DFT-r2SCAN predicts that Fe4IrCoGe2 in P-4m2, no. 115 has a N(E) within ~0.2 eV of EF of 0.591 states/eV per atom, a degree of spin polarisation around EF of -30.72 % and a largest local spin magnetic moment μ_spin of 2.936 Bohr magnetons. DFT (LDA) predicts that Ir2Ag3Cu2 in C2/m has a N(E) within ~0.2 eV of EF of 0.960 states/eV per atom.